Compound  System  Theory  Remark  out-of-plane potential step at hole sheet concentration p$_s$ = 10×10¹³ cm⁻² [mV]  out-of-plane potential step at hole sheet concentration p$_s$ = 3×10¹³ cm⁻² [mV]  out-of-plane potential step at hole sheet concentration p$_s$ = 1×10¹³ cm⁻² [mV]  Potential step at zero carrier density [mV]  Δφ (1×10¹³ electrons/cm²) [mV]  Δφ (3×10¹³ electrons/cm²) [mV]
α-In2Se3-type monolayer of In2S3 in its polar form  the polar form is taken with its fourfold metal below and sixfold above, doped by two symmetric gates, carriers at 300 K, atoms held fixed, steps are vacuum above minus below, each extrapolated to the plane midway between the outermost atoms  GGA-PBEsol  not checked against measurements  -1155.2  -1395.7  -1464.9  -1499.5  -1463.6  -1389.7
an α-In2Se3-type monolayer of In2Se3 in its polar form  the polar form is taken with its fourfold metal below and sixfold above, doped by two symmetric gates, carriers at 300 K, atoms held fixed, steps are vacuum above minus below, each extrapolated to the plane midway between the outermost atoms  r2SCAN+rVV10  not checked against measurements  -1032.1  -1263.4  -1329.2  -1362.1  -1326.5  -1254.7